| crystal | symmetry | system | functional | result |
|---|---|---|---|---|
| rhombohedral AgCO3 | R-3c | +3% biaxial strain parallel to (0001) | OFR2 | N(E) within ~0.2 eV of EF 0.477 states/eV per atom; ΔE vs. the undeformed cell 7.248 meV/atom; average in-plane normal stress (+ tensile, − compressive) 3.649 GPa |
| monoclinic RbNbP2O8 | C2/m | - | r2SCAN0 | calculated direct band gap 5.464 eV |